Calculated properties

According to PBEsol, AgYO2 (space group P63/mmc) (-1% biaxial strain in the (11-20) plane) (remark: without LO-TO splitting) has a top zone-centre optical mode of 670 1/cm.
According to LDA, Sr2BiNbO6 (space group P4/mmm) has a density of states within about 0.2 eV of the Fermi energy of 0.117 states/eV per atom.